We ran r2SCAN-L on FeCo2Al4 in I4/mmm, #139 and found that its magnetization M is 0.01 Bohr magnetons per atom. When rock salt neptunium monoselenide is calculated with HSE06 hybrid DFT, the magnetization M is 2.16 Bohr magnetons per atom. We ran r2SCAN meta-GGA on Pu3Si2 in P4/mbm and found that its magnetization M is 3.45 Bohr magnetons per atom. When CoNi2Ga in P4/mmm is calculated with r2SCAN meta-GGA, the magnetization M is 0.55 Bohr magnetons per atom.